HSE gives monoclinic SnPb4S5 [C2/m, #12] a volume of 26 A^3/atom.
r2SCAN+SOC predicts that the (110) surface of MgIrRhAl [F-43m] (4.3 Å film) (remark: doubtful: it includes the strain energy of another functional's geometry) has a specific surface energy of 2.1 J/m².
GGA-PBEsol gives the (11-20) facet of rhombohedral RbRuF6 (rubidium hexafluororuthenate(V)) [R-3m, #166] (11.7 Å film) a specific surface energy of 0.1 J/m².
r²SCAN predicts that orthorhombic PdBa2O3(001) [Immm, #71] (6.6 Å film) has an average nearest-neighbour interatomic distance of 2.283 angstrom, a film thickness (nucleus to nucleus) of 4.112 angstrom and a minimum interatomic distance of 2.052 angstrom.
PBEsol+DMFT predicts that a neutral Mn vacancy (6-fold site) in orthorhombic Al2Mn3B2 [Cmmm, #65] (35-atom cell) has a largest paramagnetic-state d-shell local moment at long times of 1.965 μ_B and a largest instantaneous d-electron local moment of 2.544 μ_B.
HISS+SOC predicts that trigonal Hf2CN4(10-11) [P-3m1, #164] (5.7 Å film) has an electron affinity of 2.2 eV.
r²SCAN predicts that a thin film exposing the (110) face of AlMn2Mo (about 8 Å thick, with Ga for the outermost Al) (remark: doubtful) has a workfunction of 4.7 eV.
GGA-PBEsol gives trigonal Al21Si2P10As9 [P3, #143] (far pair) (remark: doubtful) a pair interaction energy E_int (negative values indicate attraction) of -0.051 eV.
r²SCAN predicts that tetragonal Ga2InAs2Sb(100) [I-4m2, #119] (10.5 Å film) has an average nearest-neighbour interatomic distance of 2.526 angstrom, a film thickness (nucleus to nucleus) of 9.086 angstrom and a minimum interatomic distance of 2.420 angstrom.
GGA-PBEsol gives the (100) surface of Cs2AgAuCl6 [I4/mmm] (14.4 Å film) a specific surface energy of 0.1 J/m².
HSE predicts that a neutral O vacancy in trigonal Bi2CaO6 [P-31m, #162] (27-atom cell) has a calculated widest band gap in the vicinity of the Fermi level of 1.978 eV and a calculated energy of the lowest unoccupied state relative to the highest occupied state of 1.978 eV.
GGA-PBEsol predicts that a Fe atom occupying a Co lattice site (site 5 of 5) in trigonal Co5Rh3Ru2 [P3m1, #156] (5% Fe) has an average DOS within approximately ±0.4 eV of the Fermi level of 1.193 states/eV per atom, an electron spin polarization in an energy window around EF of -6.80 %, a net magnetic moment of the simulation cell (spin only) of 34.56 μ_B and a maximum spin magnetic moment on a single atom of 2.293 μ_B.
r²SCAN gives an Ag atom occupying an Au lattice site in trigonal In3Au2 [P-3m1, #164] (25% Ag) an average DOS within approximately ±0.4 eV of the Fermi level of 0.345 states/eV per atom.
HSE predicts that a Sn atom occupying an As lattice site in monoclinic Al6N3P2As [Pm, #6] (1 in 4) (remark: doubtful: it includes the strain energy of another functional's geometry) has a substitution energy of 2.8 eV.
r2SCAN+SOC gives a P atom occupying a N lattice site (site 1 of 4) in monoclinic Al2InN2As [Cm, #8] (1 in 12) an average DOS within approximately ±0.4 eV of the Fermi level of 0.041 states/eV per atom.
EAM (force field) predicts that tetragonal CuNi2Co [P4/mmm, #123] has a bulk modulus K of 161 GPa.